Calculated properties

According to HSE06 ΔSCF on r2SCAN+rVV10 geometries, a surface Zn atom (bonded to 3 O, and to C of the adsorbate; 1.1 Å below the adsorbate-free surface's top heavy atom) beside intact adsorbed CO on hydroxylated w-ZnO(0001) with a bridging OH coverage of 5.6 nm⁻² (coverage 0.92 × 10¹⁴ cm⁻²) (remark: the slab has an unscreened polarization field; the slab's own field lowers the top's lines by roughly 0.2 eV against the substrate's; a bond of the surface opens) has a binding energy offset of the zinc 2p3/2 photoemission peak from the substrate's own peak of 0.09 eV.